GGA-PBEsol predicts that a single Mg adatom at a close-packed step on vicinal Rh(100) (remark: the same calculation in r2SCAN+rVV10 missed its lab check on barriers) has an activation energy for adatom hopping on the upper terrace of 0.530 eV, an Ed for hopping along the lower side of the step edge of 0.347 eV, a descent saddle-point energy for the hop mechanism, relative to the upper-edge adsorption site of 0.919 eV and a saddle-point energy for hopping down the step relative to the terrace-diffusion saddle point of 0.476 eV.

RPBE gives an isolated Ni adatom at the A-type step (square microfacet) of Mg(0001) (remark: the same calculation in r2SCAN+rVV10 missed its lab check on barriers; the adatom is metastable, as it's lower once it enters or rearranges the surface; it may sink or react before it hops) an activation energy for adatom hopping on the upper terrace of 0.097 eV, an Ed for hopping along the lower side of the step edge of 0.654 eV, a descent saddle-point energy for the hop mechanism, relative to the upper-edge adsorption site of 0.709 eV, a saddle-point energy for hopping down the step relative to the terrace-diffusion saddle point of 0.514 eV, an interlayer diffusion barrier by the exchange (push-out) mechanism, from the upper step edge of 0.007 eV and an ES barrier for descent by exchange, E_saddle(step) − E_saddle(terrace) of -0.187 eV.

r2SCAN+rVV10 gives an adsorbed Fe monomer at a type-B step (triangular microfacet) on Pt(111) (remark: this method missed its lab check on barriers; the slab's magnetism may be an artefact) an activation energy for adatom hopping on the upper terrace of 0.253 eV, an Ed for hopping along the lower side of the step edge of 0.435 eV, a descent saddle-point energy for the hop mechanism, relative to the upper-edge adsorption site of 0.671 eV, a saddle-point energy for hopping down the step relative to the terrace-diffusion saddle point of 0.507 eV, an interlayer diffusion barrier by the exchange (push-out) mechanism, from the upper step edge of 0.396 eV and an ES barrier for descent by exchange, E_saddle(step) − E_saddle(terrace) of 0.233 eV.

RPBE gives an isolated Pt adatom at the A-type step (square microfacet) of Os(0001) (remark: the same calculation in r2SCAN+rVV10 missed its lab check on barriers) an activation energy for adatom hopping on the upper terrace of 0.345 eV, an Ed for hopping along the lower side of the step edge of 0.865 eV, a descent saddle-point energy for the hop mechanism, relative to the upper-edge adsorption site of 0.336 eV and a saddle-point energy for hopping down the step relative to the terrace-diffusion saddle point of -0.389 eV.

RPBE gives an isolated Au adatom at a close-packed step of the Au(100) surface (remark: the same calculation in r2SCAN+rVV10 missed its lab check on barriers) an activation energy for adatom hopping on the upper terrace of 0.476 eV, an Ed for hopping along the lower side of the step edge of 0.332 eV, a descent saddle-point energy for the hop mechanism, relative to the upper-edge adsorption site of 0.509 eV, a saddle-point energy for hopping down the step relative to the terrace-diffusion saddle point of 0.002 eV, an interlayer diffusion barrier by the exchange (push-out) mechanism, from the upper step edge of 0.478 eV and an ES barrier for descent by exchange, E_saddle(step) − E_saddle(terrace) of -0.028 eV.

RPBE predicts that an isolated Mg adatom at the A-type step (square microfacet) of Ir(111) (remark: the same calculation in r2SCAN+rVV10 missed its lab check on barriers) has an activation energy for adatom hopping on the upper terrace of 0.107 eV, an Ed for hopping along the lower side of the step edge of 0.411 eV, a descent saddle-point energy for the hop mechanism, relative to the upper-edge adsorption site of 0.153 eV and a saddle-point energy for hopping down the step relative to the terrace-diffusion saddle point of 0.145 eV.

r2SCAN+rVV10 gives an adsorbed In monomer at a type-B step (triangular microfacet) on Ag(111) (remark: this method missed its lab check on barriers) an activation energy for adatom hopping on the upper terrace of 0.041 eV, an Ed for hopping along the lower side of the step edge of 0.250 eV, a descent saddle-point energy for the hop mechanism, relative to the upper-edge adsorption site of 0.324 eV, a saddle-point energy for hopping down the step relative to the terrace-diffusion saddle point of 0.289 eV, an interlayer diffusion barrier by the exchange (push-out) mechanism, from the upper step edge of 0.083 eV and an ES barrier for descent by exchange, E_saddle(step) − E_saddle(terrace) of 0.049 eV.

GGA-PBEsol predicts that a single Mn adatom at a close-packed step on vicinal Ta(110) (remark: the same calculation in r2SCAN+rVV10 missed its lab check on barriers; functionals disagree on its spin) has an activation energy for adatom hopping on the upper terrace of 0.361 eV, an Ed for hopping along the lower side of the step edge of 0.441 eV, a descent saddle-point energy for the hop mechanism, relative to the upper-edge adsorption site of 1.040 eV, a saddle-point energy for hopping down the step relative to the terrace-diffusion saddle point of 0.716 eV, an interlayer diffusion barrier by the exchange (push-out) mechanism, from the upper step edge of 0.441 eV and an ES barrier for descent by exchange, E_saddle(step) − E_saddle(terrace) of 0.116 eV.

RPBE predicts that a single Pd adatom at a close-packed step on vicinal Mo(110) (remark: the same calculation in r2SCAN+rVV10 missed its lab check on barriers) has an activation energy for adatom hopping on the upper terrace of 0.405 eV, an Ed for hopping along the lower side of the step edge of 0.269 eV, a descent saddle-point energy for the hop mechanism, relative to the upper-edge adsorption site of 0.652 eV, a saddle-point energy for hopping down the step relative to the terrace-diffusion saddle point of 0.370 eV, an interlayer diffusion barrier by the exchange (push-out) mechanism, from the upper step edge of 1.068 eV and an ES barrier for descent by exchange, E_saddle(step) − E_saddle(terrace) of 0.786 eV.

GGA-PBEsol gives an isolated Ta adatom at the A-type step (square microfacet) of Re(0001) (remark: the same calculation in r2SCAN+rVV10 missed its lab check on barriers) an activation energy for adatom hopping on the upper terrace of 0.335 eV, an Ed for hopping along the lower side of the step edge of 0.629 eV, a descent saddle-point energy for the hop mechanism, relative to the upper-edge adsorption site of 1.125 eV, a saddle-point energy for hopping down the step relative to the terrace-diffusion saddle point of 1.002 eV, an interlayer diffusion barrier by the exchange (push-out) mechanism, from the upper step edge of 0.614 eV and an ES barrier for descent by exchange, E_saddle(step) − E_saddle(terrace) of 0.491 eV.

GGA-PBEsol predicts that an isolated Pt adatom at the A-type step (square microfacet) of Al(111) (remark: the same calculation in r2SCAN+rVV10 missed its lab check on barriers; the adatom is metastable, as it's lower once it enters or rearranges the surface; it may sink or react before it hops) has an activation energy for adatom hopping on the upper terrace of 0.156 eV and an Ed for hopping along the lower side of the step edge of 0.614 eV.

GGA-PBEsol gives a single Zr adatom at a close-packed step on vicinal V(110) (remark: the same calculation in r2SCAN+rVV10 missed its lab check on barriers) an activation energy for adatom hopping on the upper terrace of 0.106 eV, an Ed for hopping along the lower side of the step edge of 0.205 eV, a descent saddle-point energy for the hop mechanism, relative to the upper-edge adsorption site of 1.214 eV, a saddle-point energy for hopping down the step relative to the terrace-diffusion saddle point of 1.257 eV, an interlayer diffusion barrier by the exchange (push-out) mechanism, from the upper step edge of 0.351 eV and an ES barrier for descent by exchange, E_saddle(step) − E_saddle(terrace) of 0.394 eV.